When the aluminum-barium pair (AlHf–BaHf) in monoclinic hafnium oxide is calculated with HSE06 (remark: the host may rearrange around Al_Hf–Ba_Hf(-1)), the metastable charge-state transition level (-2/-1) referenced to the VBM is 2.31 eV and the metastable charge-state transition level (-2/-1) under the CBM is 3.37 eV.